DFT results

Zn<sub>3</sub>PdCa<sub>3</sub> [C2/m] was studied in r²SCAN, where its interband ε2 (0.5 eV) equals 103, its interband ε2 (0.75 eV) equals 44, its interband ε2 (1 eV) equals 32, its interband ε2 (1.25 eV) equals 21, its interband ε2 (1.5 eV) equals 15 and its interband ε2 (2 eV) equals 8.8.

Within r²SCAN, RhCoAs [F-43m] is found to have an interband ε2 (0.5 eV) of 43, an interband ε2 (0.75 eV) of 22, an interband ε2 (1 eV) of 22, an interband ε2 (1.25 eV) of 27, an interband ε2 (1.5 eV) of 30 and an interband ε2 (2 eV) of 23.

Within r²SCAN, Nb6MoPt [I4/mmm] is found to have an interband ε2 (0.5 eV) of 114, an interband ε2 (0.75 eV) of 77, an interband ε2 (1 eV) of 64, an interband ε2 (1.25 eV) of 47, an interband ε2 (1.5 eV) of 40 and an interband ε2 (2 eV) of 30.

Within r²SCAN, Sc6PSe5 [C2/m] is found to have an interband ε2 (3 eV) of 2.3 and an interband ε2 (5 eV) of 8.7.

Pt<sub>2</sub>Hf<sub>2</sub>Sr [I4/mmm] was studied in r²SCAN, where its interband ε2 (0.5 eV) equals 44, its interband ε2 (0.75 eV) equals 39, its interband ε2 (1 eV) equals 23, its interband ε2 (1.25 eV) equals 19, its interband ε2 (1.5 eV) equals 17 and its interband ε2 (2 eV) equals 9.6.

Within r2SCAN+rVV10, CoLa<sub>4</sub>Sb<sub>2</sub> [I4/mmm] is found to have an interband ε2 (3 eV) of 12 and an interband ε2 (5 eV) of 11.

Bi<sub>2</sub>SnCa<sub>2</sub> [P6<sub>3</sub>/mmc] was studied in r2SCAN+rVV10, where its interband ε2 (0.5 eV) equals 27, its interband ε2 (0.75 eV) equals 28, its interband ε2 (1 eV) equals 31, its interband ε2 (1.25 eV) equals 24, its interband ε2 (1.5 eV) equals 25 and its interband ε2 (2 eV) equals 15.

Within r²SCAN, WFe4Ni [F-43m] is found to have an interband ε2 (0.5 eV) of 61, an interband ε2 (0.75 eV) of 80, an interband ε2 (1 eV) of 64, an interband ε2 (1.25 eV) of 45, an interband ε2 (1.5 eV) of 36 and an interband ε2 (2 eV) of 28.

Zn<sub>2</sub>Ag<sub>15</sub>Y<sub>2</sub> [R-3m] was studied in r²SCAN, where its interband ε2 (0.5 eV) equals 150, its interband ε2 (0.75 eV) equals 59, its interband ε2 (1 eV) equals 32, its interband ε2 (1.25 eV) equals 19, its interband ε2 (1.5 eV) equals 12 and its interband ε2 (2 eV) equals 7.3.

Within r²SCAN, In<sub>3</sub>Mn<sub>2</sub>Zr<sub>3</sub> [P-62m] is found to have an interband ε2 (3 eV) of 15 and an interband ε2 (5 eV) of 8.7.

Within r²SCAN, CuRh<sub>2</sub>V [Pmmn] is found to have an interband ε2 (0.5 eV) of 57, an interband ε2 (0.75 eV) of 57, an interband ε2 (1 eV) of 59, an interband ε2 (1.25 eV) of 49, an interband ε2 (1.5 eV) of 51 and an interband ε2 (2 eV) of 45.

Zr2Se [C2/m] was studied in r²SCAN, where its interband ε2 (0.5 eV) equals 52, its interband ε2 (0.75 eV) equals 29, its interband ε2 (1 eV) equals 27, its interband ε2 (1.25 eV) equals 22, its interband ε2 (1.5 eV) equals 18 and its interband ε2 (2 eV) equals 15.

La2CuGe3 [Fmmm] was studied in r²SCAN, where its interband ε2 (3 eV) equals 14 and its interband ε2 (5 eV) equals 8.9.

Within r²SCAN, Au<sub>4</sub>LaCa [I-4m2] is found to have an interband ε2 (0.5 eV) of 98, an interband ε2 (0.75 eV) of 49, an interband ε2 (1 eV) of 27, an interband ε2 (1.25 eV) of 17, an interband ε2 (1.5 eV) of 18 and an interband ε2 (2 eV) of 9.4.

Within r²SCAN, Sc2Au4Zn3 [C2/m] is found to have an interband ε2 (3 eV) of 10 and an interband ε2 (5 eV) of 8.0.

Within r²SCAN, IrRhCo<sub>2</sub>Ti<sub>2</sub>Si<sub>2</sub> [P-4m2] is found to have an interband ε2 (0.5 eV) of 0.01, an interband ε2 (0.75 eV) of 0.16, an interband ε2 (1 eV) of 1.3, an interband ε2 (1.25 eV) of 11, an interband ε2 (1.5 eV) of 21 and an interband ε2 (2 eV) of 15.

Zn<sub>11</sub>Rh<sub>18</sub>B<sub>8</sub> [P4/mbm] was studied in r²SCAN, where its interband ε2 (0.5 eV) equals 75, its interband ε2 (0.75 eV) equals 42, its interband ε2 (1 eV) equals 26, its interband ε2 (1.25 eV) equals 24, its interband ε2 (1.5 eV) equals 22 and its interband ε2 (2 eV) equals 17.

Within r²SCAN, Al<sub>8</sub>Mg<sub>3</sub>Sr [P3m1] is found to have an interband ε2 (3 eV) of 11 and an interband ε2 (5 eV) of 2.4.

Ir<sub>2</sub>Zr<sub>3</sub>Y [Pmc2<sub>1</sub>] was studied in r²SCAN, where its interband ε2 (3 eV) equals 14 and its interband ε2 (5 eV) equals 12.

CuC5O2N2H3Br [Pmc21] was studied in r2SCAN+rVV10, where its interband ε2 (3 eV) equals 0.82 and its interband ε2 (5 eV) equals 2.5.

Pd<sub>2</sub>Mg<sub>5</sub>Sr [Immm] was studied in r²SCAN, where its interband ε2 (3 eV) equals 3.9 and its interband ε2 (5 eV) equals 2.1.

Al<sub>3</sub>V<sub>2</sub>Ti<sub>2</sub> [Cmmm] was studied in r²SCAN, where its interband ε2 (3 eV) equals 16 and its interband ε2 (5 eV) equals 8.3.

Within r²SCAN, Ti<sub>5</sub>Sb [P-62m] is found to have an interband ε2 (3 eV) of 16 and an interband ε2 (5 eV) of 6.6.

Pb<sub>2</sub>Cs<sub>3</sub>Br<sub>9</sub> [P-3m1] was studied in r2SCAN+rVV10, where its interband ε2 (0.5 eV) equals 14, its interband ε2 (0.75 eV) equals 4.9, its interband ε2 (1 eV) equals 2.1, its interband ε2 (1.25 eV) equals 1.1, its interband ε2 (1.5 eV) equals 3.0 and its interband ε2 (2 eV) equals 1.2.